Simulation summary

monoclinic VSnSe4 [P2/m, No. 10], uniaxial [010] strain of -4.5%; rVV10; magnetic moment 0.00 μB per atom
CdI2-type CoBr2; r²SCAN+rVV10; magnetic moment 1.00 μB per atom
tetragonal Mn5CdSe [P4/mmm, No. 123]; LDA; magnetic moment 0.00 μB per atom
tetragonal RhNiCu [I4mm, No. 107]; LDA; magnetic moment 0.24 μB per atom